Computed values

With r2SCAN, we obtain for monoclinic Li2O4ScY [P2_1/m, monoclinic] a mass density of 3.89 g/cm³, a signed distance to the hull of all other phases (positive above) of 38 meV per atom and a crystal binding energy relative to isolated atoms of 6.01 eV/atom.

With DD-r2SCANH with spin-orbit coupling, we obtain for layered perovskite F4MgRb2 an excess of the smallest direct bandgap over the fundamental bandgap at the DD-r2SCANH level of 0.09 eV.

With PBE, we obtain for monoclinic AlCoNiSi [P2_1, monoclinic] a net magnetic moment μ of 0.00 μB per atom.

Calculations on monoclinic Ca3Co2MgNi6 [Pm, monoclinic] with PBE yield a net magnetic moment μ of 0.36 μB per atom.